Computed values

According to r2SCAN+rVV10, monoclinic Cu2GeS3 [Cc] (element: Li) has an average binding energy of interstitial Li of 1.32 eV, a V_avg for Li intercalation of 1.32 V, a ΔV/V0 on Li insertion of 14.3 %, an inserted Li per f.u. of 1 and an energy of the Li-filled structure relative to competing phases of 93 meV/atom.